Simulation summary

palladium (Pd) was studied in DFT (PBE), where its density of states within about 0.2 eV of the Fermi level equals 2.267 states/eV per atom and its mean Fermi velocity equals 2.766 10⁵ m/s.
Within PW91, the (111) surface of Co in Fm-3m (8.0 Å film) is found to have a density of states within about 0.2 eV of the Fermi level of 0.754 states/eV per atom, a spin polarisation near the Fermi level of -60.19 % and a largest spin moment on one atom of 1.723 μB.
Within DFT (PBE), rock-salt zirconium nitride in No. 225 is found to have a density of states within about 0.2 eV of the Fermi level of 0.327 states/eV per atom and a mean Fermi velocity of 10.34 10⁵ m/s.
The (010) surface of Zr4CN3 in No. 12 (film 6.4 angstroms in thickness) was studied in DFT (PBEsol), where its density of states within about 0.2 eV of the Fermi level equals 0.670 states/eV per atom.
The (110) surface of GaRhLi2 in No. 216 (film 4.2 angstroms in thickness) was studied in DFT (PBE), where its density of states within about 0.2 eV of the Fermi level equals 0.448 states/eV per atom.
The (10-10) surface of Al2Ti4CN in No. 164 (film 7.9 angstroms in thickness) was studied in DFT (PBEsol), where its density of states within about 0.2 eV of the Fermi level equals 0.727 states/eV per atom.
Within DFT (r2SCAN), a (101) film of AgTh2 (roughly 9 angstroms thick) is found to have a density of states within about 0.2 eV of the Fermi level of 1.222 states/eV per atom.
The (11-20) surface of AuPd in No. 166 (film 7.0 angstroms in thickness) was studied in rSCAN, where its density of states within about 0.2 eV of the Fermi level equals 0.615 states/eV per atom.
TaCrN2 in No. 8 was studied in DFT (r2SCAN) (remark: not the ground state), where its density of states within about 0.2 eV of the Fermi level equals 0.500 states/eV per atom, its mean Fermi velocity equals 3.993 10⁵ m/s, its spin polarisation near the Fermi level equals 12.45 % and its largest spin moment on one atom equals 2.423 μB.
Within DFT (PBEsol), β-SrSi2 in I41/amd is found to have a density of states within about 0.2 eV of the Fermi level of 0.293 states/eV per atom.
Within DFT (PBEsol), SnCuAuAg in No. 156 is found to have a density of states within about 0.2 eV of the Fermi level of 0.383 states/eV per atom and a mean Fermi velocity of 9.215 10⁵ m/s.
rammelsbergite (nickel diarsenide) in No. 58 was studied in WC, where its density of states within about 0.2 eV of the Fermi level equals 0.392 states/eV per atom.
Within DFT (PBEsol), the (110) surface of CdPtY in No. 107 (film 5.2 angstroms in thickness) is found to have a density of states within about 0.2 eV of the Fermi level of 0.797 states/eV per atom.
Within DFT (LDA), the (010) surface of InSb in Pmmn (17.5 Å film) is found to have a density of states within about 0.2 eV of the Fermi level of 0.471 states/eV per atom.
SnAuCu in No. 139 was studied in DFT (PBEsol), where its density of states within about 0.2 eV of the Fermi level equals 0.298 states/eV per atom.
The (010) surface of Ti2SiGe in C2/m (3.6 Å film) was studied in DFT (r2SCAN), where its density of states within about 0.2 eV of the Fermi level equals 1.184 states/eV per atom.
The (100) surface of NiPtSi2 in No. 31 (film 3.5 angstroms in thickness) was studied in DFT (LDA), where its density of states within about 0.2 eV of the Fermi level equals 0.682 states/eV per atom.
Within DFT (r2SCAN), a sheet of CuSnO2 in No. 99 (N = 3 layers) (remark: doubtful) is found to have a density of states within about 0.2 eV of the Fermi level of 0.266 states/eV per atom.
The (110) surface of FeCo in No. 221 (film 7.8 angstroms in thickness) was studied in DFT (LDA), where its density of states within about 0.2 eV of the Fermi level equals 0.832 states/eV per atom, its spin polarisation near the Fermi level equals -50.44 % and its largest spin moment on one atom equals 2.682 μB.
Within DFT (r2SCAN), the (111) surface of HfRh3 in Pm-3m (6.7 Å film) is found to have a density of states within about 0.2 eV of the Fermi level of 1.011 states/eV per atom.
The (11-20) surface of Cd3S2Te in No. 164 (film 6.0 angstroms in thickness) was studied in DFT (r2SCAN), where its density of states within about 0.2 eV of the Fermi level equals 0.360 states/eV per atom.
Within DFT (PBE), a (110) film of vanadium (V) (ca. 11 Å thick, outermost vanadium exchanged for manganese) is found to have a density of states within about 0.2 eV of the Fermi level of 0.949 states/eV per atom.
Within optB88-vdW, the (001) surface of tetragonal tungsten disilicide in No. 139 (film 7.8 angstroms in thickness) is found to have a density of states within about 0.2 eV of the Fermi level of 0.583 states/eV per atom.
Ti3CN2 in No. 164 was studied in DFT (PBE) (remark: doubtful: the average over energy may be far from the value at the Fermi level itself, and can even change the other way), where its density of states within about 0.2 eV of the Fermi level equals 0.370 states/eV per atom.